amorphous Al2O3 with 7.2 OH per nm², reaction O-H* + Mo(NtBu)2(NMe2)2 → O-Mo(NtBu)2(NMe2)* + HNMe2 (Mo(NtBu)2(NMe2)2 = bis(tert-butylimido)bis(dimethylamido)molybdenum) at a full inhibitor layer of ethanol (bound by EtOH + OH* → C2H5O* + H2O; 5.4 per nm²), less one molecule per cell,, 1.11 nm² cell, gas at 10 Pa; transition-state theory on r2SCAN+rVV10 (remark: not checked against measurements; crowded by its periodic images; from a constrained structure, not a true saddle; one patch of a glass that a learned potential made; the slab has a lower form; the top may be a constrained point on the way into the layer; with estimated vibrations); log10 of the net rate per site in s⁻¹, ignoring competing reactions (150 °C) -22.2; log10 of the net rate per site in s⁻¹, ignoring competing reactions (250 °C) -19.1; log10 of the net rate per site in s⁻¹, ignoring competing reactions (350 °C) -16.9
clean Mo(110) surface, MoF6 adsorbed on a full inhibitor layer of trimethoxy(propyl)silane (bound by Si(nPr)(OMe)3 → SiC5H13O2* + CH2O* + ½ H2; 2.0 per nm²), at a gas pressure of 10 Pa, in a 1.54 nm² simulation cell; transition-state theory on rev-vdW-DF2//r2SCAN+rVV10 (remark: not checked against measurements; it binds more strongly between the inhibitors; the adsorbed precursor is ionized, so this holds only at about one per cell; with estimated vibrations); log10 of the equilibrium fractional coverage by the intact molecule, ignoring reactions (400 °C) -0.1
clean W(110) surface, reaction Hf(NMe2)4 → Hf(NMe2)3* + NMe2* (Hf(NMe2)4 = tetrakis(dimethylamido)hafnium) at a full inhibitor layer of CF3C2H4SH (bound by CF3C2H4SH → C3H4SF3* + ½ H2; 6.1 per nm²), at a gas pressure of 10 Pa, in a 1.48 nm² simulation cell; transition-state theory on optB88-vdW//r2SCAN+rVV10 (remark: not checked against measurements; a surface atom is drawn up, over an unknown barrier; from a constrained structure, not a true saddle; the final products' energy is unknown; with estimated vibrations); log10 of the net rate per site in s⁻¹, ignoring competing reactions (150 °C) -113.1; log10 of the net rate per site in s⁻¹, ignoring competing reactions (250 °C) -92.8; log10 of the net rate per site in s⁻¹, ignoring competing reactions (350 °C) -79.0
amorphous HfO2 with 6.7 OH per nm², reaction [C6H6N]* + ZnEt2 → Et* + [C6H6N]ZnEt (ZnEt2 = diethylzinc) at a full inhibitor layer of aniline (bound by aniline + OH* → C6H6N* + H2O; 4.2 per nm²), less one molecule per cell,, 1.19 nm² cell, gas at 10 Pa; transition-state theory on HSE06-D3(BJ)//r2SCAN+rVV10 (remark: not checked against measurements; no saddle was found; one patch of a glass that a learned potential made; the products lie above the transition state; with estimated vibrations); log10 of the net rate per site in s⁻¹, ignoring competing reactions (150 °C) -10.9; log10 of the net rate per site in s⁻¹, ignoring competing reactions (250 °C) -8.1; log10 of the net rate per site in s⁻¹, ignoring competing reactions (350 °C) -6.1
NH₂-functionalized α-cristobalite SiO₂(101) (4.9 groups nm⁻²), bis(cyclopentadienyl)ruthenium adsorbed, at a gas pressure of 10 Pa, in a 1.63 nm² simulation cell; transition-state theory on HSE06-D3(BJ)//r2SCAN+rVV10 (remark: not checked against measurements; the slab has a lower form; the surface is metastable, as it has a lower form); log10 of the equilibrium fractional coverage by the intact molecule, ignoring reactions (250 °C) -5.2
clean TiN (100) facet, reaction RuCpEt(CO)2 → Ru(C5H5)Et(CO)* + CO* (RuCpEt(CO)2 = dicarbonyl(cyclopentadienyl)(ethyl)ruthenium) at a full inhibitor layer of aniline (bound by aniline → C6H6N* + ½ H2; 4.5 per nm²), 1.78 nm² supercell; r2SCAN+rVV10 (remark: not checked against measurements; from a constrained structure, not a true saddle); transition-state energy (relative to the separated reactants) 3.15 eV; activation barrier (from the adsorbed state) 3.64 eV; shift of the transition-state energy by the inhibitor (inhibited less uninhibited surface, each at its best site) 3.77 eV
bare Cu(111), reaction Mn(iPr-amd)2 → Mn(iPr-amd)* + iPr-amd* (Mn(iPr-amd)2 = bis(N,N'-diisopropylacetamidinato)manganese), 1.48 nm² cell; r2SCAN+rVV10 (remark: this method missed its lab check on barriers; crowded by its periodic images; from a constrained structure, not a true saddle; the adsorbed molecule has a nearly broken bond); activation barrier (from the adsorbed state) 0.15 eV
W native oxide, modeled as a-WO₃ with 4.1 OH/nm², reaction Ru(chd)(CO)3 → C9H7O3Ru* + H* (by C-H scission; Ru(chd)(CO)3 = tricarbonyl(1,3-cyclohexadiene)ruthenium), at a gas pressure of 10 Pa, in a 1.46 nm² simulation cell; transition-state theory on optB88-vdW//r2SCAN+rVV10 (remark: r2SCAN+rVV10 missed its lab check on sticking probabilities; a by-product's leaving isn't counted; a higher saddle may lie on the way; an unconfirmed saddle; an upper limit; one patch of a glass that a learned potential made; other bonds change too; the product can fall back, so it assumes a further step that takes 1 s; the product isn't quite the equation's; with estimated vibrations); log10 of the net rate per site in s⁻¹, ignoring competing reactions (150 °C) -20.5; log10 of the net rate per site in s⁻¹, ignoring competing reactions (250 °C) -19.4; log10 of the net rate per site in s⁻¹, ignoring competing reactions (350 °C) -18.7; log10 of the net rate per site in s⁻¹, ignoring competing reactions (450 °C) -18.2
β-Si3N4(0001) with 6.0 Cl and 6.0 NH per nm², MoF6 adsorbed, 1.50 nm² cell; transition-state theory on optB88-vdW//r2SCAN+rVV10 (remark: not checked against measurements); log10 of the rate constant of molecular desorption in s⁻¹ (150 °C) 12.9
wurtzite CoO(0001) with 5.7 bridging OH per nm² (a model of cobalt's native oxide), MoCl5 adsorbed on a full inhibitor layer of butylphosphonic acid (bound by BuPO3H2 → PC4H10O3* + H*; 2.8 per nm²), 1.40 nm² cell; transition-state theory on optB88-vdW//r2SCAN+rVV10 (remark: not checked against measurements; this method nearly closes the oxide's gap; with estimated vibrations); Arrhenius activation energy of molecular desorption (400 °C) 1.96 eV; log10 of the rate constant of molecular desorption in s⁻¹ (250 °C) -1.5; log10 of the rate constant of molecular desorption in s⁻¹ (400 °C) 2.8; log10 of the rate constant of molecular desorption in s⁻¹ (550 °C) 5.4
bare Ru(0001), tetrakis(ethylmethylamido)hafnium adsorbed on a full inhibitor layer of pyridine (bound by pyridine → pyridine*; 2.5 per nm²), 1.57 nm² cell; rev-vdW-DF2//r2SCAN+rVV10 (remark: not checked against measurements); molecular adsorption energy (negative if bound) -0.85 eV
clean CoSi₂(111) terminated by a Si-Co-Si trilayer, reaction Hf(NMe2)4 → C8H23HfN4* + H* (by C-H scission; Hf(NMe2)4 = tetrakis(dimethylamido)hafnium), at a gas pressure of 10 Pa, in a 1.10 nm² simulation cell; transition-state theory on rev-vdW-DF2//r2SCAN+rVV10 (remark: this method missed its lab check on sticking probabilities); log10 of the reverse rate constant in s⁻¹ (250 °C) 10.0
dimerized Si(100)-(2×1) slab bearing one OH per dimer along one side of the row and one H per dimer along the other, reaction O-H* + HfCl4 → O-HfCl3* + HCl at a full inhibitor layer of (dimethylamino)trimethylsilane (bound by SiMe3(NMe2) + H* → SiC3H9* + C2H7N; 3.4 per nm²), less one molecule per cell,, at a gas pressure of 10 Pa, in a 1.18 nm² simulation cell; transition-state theory on rev-vdW-DF2//r2SCAN+rVV10 (remark: not checked against measurements; from a constrained structure, not a true saddle; with estimated vibrations); log10 of the net rate per site in s⁻¹, ignoring competing reactions (150 °C) -2.7; log10 of the net rate per site in s⁻¹, ignoring competing reactions (250 °C) -2.4; log10 of the net rate per site in s⁻¹, ignoring competing reactions (350 °C) -2.2
amorphous MoO3 with 4.1 OH per nm² (a model of molybdenum's native oxide), reaction O-[C6H11]* + Hf(NMe2)4 → O-Hf(NMe2)3* + [C6H11]NMe2 (Hf(NMe2)4 = tetrakis(dimethylamido)hafnium) at a full inhibitor layer of 3-hexyne (bound by hexyne + H* → C6H11*; 2.7 per nm²), less one molecule per cell,, 1.46 nm² cell, gas at 10 Pa; transition-state theory on optB88-vdW//r2SCAN+rVV10 (remark: not checked against measurements; from a constrained structure, not a true saddle; its electronic state is in doubt; one patch of a glass that a learned potential made; with estimated vibrations); log10 of the net rate per site in s⁻¹, ignoring competing reactions (150 °C) -6.0; log10 of the net rate per site in s⁻¹, ignoring competing reactions (250 °C) -5.0; log10 of the net rate per site in s⁻¹, ignoring competing reactions (350 °C) -4.8